Simulation summary

A Zr atom (bonded to 6 O at 2.13 to 2.74 Å; 1.7 Å from the defect's centre; 3.8 Å into the orthorhombic Hf0.5Zr0.5O2 from the interface) at an O vacancy (charge -2; 3.0 Å into the orthorhombic Hf0.5Zr0.5O2 from the interface) in a stack of orthorhombic Hf$_{0.5}$Zr$_{0.5}$O$_{2}$(100) film on an amorphous SiO$_{2}$ substrate was studied in r2SCAN ΔSCF on HSE06 geometries (remark: atoms' shifts narrowly missed their lab check; one small model of the interface; the alloy is an ordered stand-in), where its change in the same atom's Zr 3d binding energy on introducing the defect equals -2.34 eV.
A Zr atom (bonded to 6 O at 2.02 to 2.24 Å; 2.1 Å from the defect's centre; 0.8 Å into the amorphous ZrO2 from the interface) at an O vacancy (charge +2; 1.9 Å into the amorphous ZrO2 from the interface) in a stack of amorphous ZrO$_{2}$/amorphous Al$_{2}$O$_{3}$ heterostructure was studied in HSE06 ΔSCF (remark: atoms' shifts narrowly missed their lab check; one small model of the interface; includes a wider rearrangement of the stack; atoms move off their sites; the defect has rebonded away from its first site), where its change in the same atom's Zr 3d binding energy on introducing the defect equals 0.63 eV.